Simulation summary

HSE06 on r2SCAN+rVV10 geometries gives antipolar orthorhombic (Pbca) HfO2 with La on 6.25% of the cation sites and compensating vacancies on 1.56% of the O sites (clamped to the polar phase's (001) plane at -3% biaxial strain, in its own lowest orientation, one quasi-random Hf30La2O63 cell) (remark: not checked against measurements) a highest occupied level relative to that of the polar Pca2_1 film, aligned at the anions of -0.11 eV and an anion-aligned conduction band edge, with the polar Pca21 film's conduction band edge as zero of -0.18 eV. HSE06 on r2SCAN+rVV10 geometries predicts that tetragonal (P42/nmc) ZrO2 with Ga on 6.25% of the cation sites and compensating vacancies on 1.56% of the O sites (clamped to the polar phase's (111) plane at +1% biaxial strain, in its own lowest orientation, one quasi-random Zr30Ga2O63 cell) (remark: not checked against measurements) has a highest occupied level relative to that of the polar Pca2_1 film, aligned at the anions of -0.15 eV and an anion-aligned conduction band edge, with the polar Pca21 film's conduction band edge as zero of 0.27 eV. HSE06 on r2SCAN+rVV10 geometries gives the tetragonal polymorph of Hf0.5Zr0.5O2 (P42/nmc) with 6.25% of its cation sites taken by La and 6.25% by Ta (epitaxial constraint: polar phase (001), biaxial strain 0%, orientation of lowest energy for this phase, 1 SQS, Hf14Zr14La2Ta2O64) (remark: not checked against measurements; the tetragonal cell is distorted, and is tetragonal only on average) a highest occupied level relative to that of the polar Pca2_1 film, aligned at the anions of -0.05 eV and an anion-aligned conduction band edge, with the polar Pca21 film's conduction band edge as zero of 0.12 eV. HSE06 on r2SCAN+rVV10 geometries predicts that magnesium-doped HfO2, monoclinic P21/c polymorph, 6.25% cation-site substitution, 3.12% of O sites vacant as compensation (epitaxial constraint: polar phase (111), biaxial strain -2%, orientation of lowest energy for this phase, 1 SQS, Hf30Mg2O62) (remark: not checked against measurements; the monoclinic phase is strongly distorted) has a highest occupied level relative to that of the polar Pca2_1 film, aligned at the anions of -0.09 eV and an anion-aligned conduction band edge, with the polar Pca21 film's conduction band edge as zero of 0.06 eV. HSE06 on r2SCAN+rVV10 geometries gives antipolar o-ZrO2 (Pbca) with 6.25% In cation substitution compensated by 1.56% vacancies on the O sublattice (epitaxial constraint: polar phase (111), biaxial strain -2%, orientation of lowest energy for this phase, 1 SQS, Zr30In2O63) (remark: not checked against measurements) a highest occupied level relative to that of the polar Pca2_1 film, aligned at the anions of -0.11 eV and an anion-aligned conduction band edge, with the polar Pca21 film's conduction band edge as zero of -0.21 eV.